DFT results

* KMgIrCl$_6$ [P$\bar{3}$1c]: r2SCAN+rVV10 VB1–VB2 splitting 0.00 eV
* Rb$_2$Na$_2$GeS$_4$ [C2/c]: r2SCAN+rVV10 VB1–VB2 splitting 0.07 eV
* HgCd$_2$SeS$_2$ [Cmc2$_1$]: r2SCAN+rVV10 VB1–VB2 splitting 0.00 eV
* Ca2AsBr [C2/c]: r2SCAN+rVV10 VB1–VB2 splitting 0.13 eV